Calculated properties

1. HfTa2C3 (space group P-3m1, no. 164): MACE-MPA-0 (machine-learned potential) (remark: without LO-TO splitting) highest-frequency Γ mode without LO–TO splitting 636 1/cm
2. YAlGe (space group Cmcm), (100) surface, 4.1 Å film: PBE mean NN distance 2.734 Å, film thickness (nucleus to nucleus) 1.999 Å, closest atom–atom distance 2.645 Å